Calculated properties

chalcopyrite SnZnAs2 by MS2 -> elastic constant C33 91.9 GPa, elastic constant C44 44.4 GPa, elastic constant C66 44.7 GPa
rock-salt YbAs by GGA-PBEsol -> elastic constant C33 167 GPa, elastic constant C44 17.6 GPa, elastic constant C66 17.6 GPa [observed: C44 47 GPa (NaCl structure, single crystal, Brillouin scattering)]
zinc-blende GaSb by PBE0 -> elastic constant C33 88.8 GPa, elastic constant C44 46.5 GPa, elastic constant C66 46.5 GPa [observed: C44 43.3 GPa (cubic, 298 K)]
HfGeO4 in I4_1/a by vdW-DF-cx -> elastic constant C33 346 GPa, elastic constant C44 81.5 GPa, elastic constant C66 100 GPa